Computed values

| formula | case | method | remark | ΔE‡ (from the adsorbed state) [eV] | ΔETS with reactants at infinite separation as reference [eV] | Eb,rev referenced to the adsorbed products [eV] |
|---|---|---|---|---|---|---|
| hydroxylated α-Al2O3(0001), with 15.3 bridging OH per nm² | reaction O-H* + Ni(iPr-amd)2 → O-Ni(iPr-amd)* + HiPr-amd (first ligand exchange; iPr-amd = N,N'-diisopropylacetamidinato), 1.37 nm² cell | ωB97M-V//r2SCAN+rVV10 | r2SCAN+rVV10 missed its lab check on barriers; a higher saddle may lie on the way; a spin crossing wasn't calculated; crowded by its periodic images | 0.49 | -1.02 | 0.61 |